- rock-salt CTa in Fm3̄m, cubic: RPBE (remark: not checked against measurements) Fermi surface area summed over both spins 43.0 Å⁻², mean Fermi velocity 9.55 ×10⁵ m/s, density of states at the Fermi level 0.321 states/(eV atom)
- H–I pair (neutral atoms, isolated), lowest electronic state found, unrestricted calculation: scalar-relativistic r2SCAN expectation value of S² (0.6 Å apart) 0.00, expectation value of S² (0.7 Å apart) 0.00, expectation value of S² (0.8 Å apart) 0.00, expectation value of S² (0.9 Å apart) 0.00, expectation value of S² (1 Å apart) 0.00, expectation value of S² (1.1 Å apart) 0.00
- Ge(100)-(2×1), with one H on each dimer atom, gain peak (mostly the skeletal bend at N bonded to two C and Hf) in the infrared difference spectrum (after less before, reacting groups only, field normal to the surface, 20 cm-1 line width) of the step Ge-H* + Hf(NEtMe)4 → Ge-Hf(NEtMe)3* + HNEtMe, 1.3 nm² cell: r2SCAN+rVV10 (remark: the product may have lower forms) harmonic wavenumber 1147 cm-1
- bare (111) face of copper, reaction MoCl5 → MoCl4* + Cl* at a full inhibitor layer of butylphosphonic acid (bound by BuPO3H2 → PC4H10O3* + ½ H2; 5.4 per nm²), less one molecule per cell,, supercell area 1.48 nm², p_gas = 10 Pa: transition-state theory on rev-vdW-DF2//r2SCAN+rVV10 (remark: not checked against measurements; each molecule is taken to wait as the bound ion; from a constrained structure, not a true saddle; the inhibitors move aside, over an unknown barrier; the reference layer relaxed to a lower form; the top may be a constrained point on the way into the layer; with estimated vibrations) log10 of the reverse rate constant in s⁻¹ (400 °C) 4.8
- gas-phase reaction AuMe3(OH2) → AuMe3 + H2O: a collision-limit estimate on ωB97M(2)//PBE0-D3(BJ) (remark: not checked against measurements) log10 of an upper bound on the high-pressure rate constant in s⁻¹ (200 °C) 9.8, log10 of an upper bound on the high-pressure rate constant in s⁻¹ (300 °C) 11.0, log10 of an upper bound on the high-pressure rate constant in s⁻¹ (400 °C) 11.8
- substitutional fluorine impurity (F_O) in amorphous In-Ga-Zn-O of composition In:Ga:Zn = 2:1:2, in place of an O atom that was bonded to two Zn (2.03, 2.08 Å) and two In (2.11, 2.25 Å): DD-PBE0 (remark: a learned potential made the glass; not checked against measurements; one site in one model; includes a lasting rearrangement of the glass) reaction energy of filling the O vacancy (negative if favourable) (from ½F2, charge 0 when empty and +1 when filled, Fermi level at the conduction band minimum) -4.21 eV, reaction energy of filling the O vacancy (negative if favourable) (from ½F2, charge +2 when empty and +1 when filled, Fermi level at the conduction band minimum) -4.23 eV
- beryllium-doped tetragonal ZrO₂ (space group P42/nmc) with Be on 3.12% of its cation sites and compensating vacancies on 1.56% of its O sites, polar-phase (001) in-plane lattice, ε∥ = -2%, this phase in its lowest-energy epitaxial orientation, single quasirandom Zr₃₁BeO₆₃ supercell: r2SCAN+rVV10 mean Born effective charge of Be 2.02 e, mean Born effective charge of Zr 5.42 e, mean Born effective charge of O -2.70 e
- GaN (wurtzite), Mg content 25% and Si content 25% of cation sites, 0 GPa, Ga₂₄Mg₁₂Si₁₂N₄₈ quasirandom supercell, single configuration: r2SCAN+rVV10 (remark: the same calculation in HSE06 missed its lab check) calculated band gap (counting any defect levels) 2.3 eV
- Ni2Si in Pnma: PBEsol + Boltzmann transport (remark: the same calculation in r2SCAN missed its lab check) phonon-limited resistivity at 673 K (along a) 40.1 μΩ cm, phonon-limited resistivity at 673 K (along b) 34.4 μΩ cm, phonon-limited resistivity at 673 K (along c) 42.1 μΩ cm, phonon-limited resistivity at 673 K (averaged over directions) 38.6 μΩ cm
- the gas-phase dissociative ionization e⁻ + Hf(NCO) → Hf⁺ + NCO + 2 e⁻: PBE0-D3(BJ)//ωB97X-D3(BJ) (remark: not checked against measurements; an atom's spin-orbit lowering may be too small) thermochemical threshold energy at 0 K 11.82 eV
- wurtzite Al0.67Sc0.33N with B on 16.7% of the cation sites, (0001) film at -1% biaxial strain, one quasi-random Al24Sc16B8N48 cell, uniform polarization reversal through the layered hexagonal structure: r2SCAN+rVV10 volume per cation site (at the transition state) 20.50 Å³, c/a ratio (at the transition state) 1.464, calculated band gap (at the transition state) 1.6 eV
- cubic BAs in F-43m, Ni on B's site, with the pure elements as reservoirs: rev-vdW-DF2 with HSE06 band edges (remark: not checked against measurements) formation energy with Fermi level in mid gap 1.98 eV, most stable charge with Fermi level in mid gap 0.00 e